Computed values

formula, case, theory, remark, result
rock salt AlN with Mg on 25% of the cation sites and Hf on 25% of the cation sites, "stress-free, one quasi-random Al24Mg12Hf12N48 cell", r2SCAN+rVV10, not checked against measurements, a 4.272 Å
gas-phase silylation MoO2(acac)2 + SiH4 → MoO2(SiH3)(acac) + Hacac, "Hacac: acetylacetone (enol), acac: acetylacetonate", ωB97X-D3(BJ), "a species has a lower, rearranged form", "newly formed Mo–Si bond distance in product 1 2.55 Å; Mo-Si Mayer BO (bond formed, product 1) 0.94; first product's Hirshfeld charge on molybdenum 0.80 e"